compound, system, theory, remark, E_onset(with defect) − E_onset(without defect) for the same atom's O K-edge absorption [eV], centre-of-gravity shift of the O K-edge absorption spectrum with respect to the same atom in the defect-free cell [eV]
InGaZnO4 (amorphous), "O atom (of a hydroxyl; neighbours Zn at 2.02 Å (which has 5 O), Zn at 2.08 Å (4 O), In at 2.39 Å (6 O); H at 0.979 Å; 0.98 Å from the defect) at interstitial H (charge +1; as a hydroxyl; nearest metals Zn at 2.4 Å, Zn at 2.5 Å, Zn at 2.5 Å, In at 2.7 Å and Ga at 2.9 Å)", r2SCAN with a full core hole, such values missed their lab check; a learned potential made the glass, 1.92, 0.82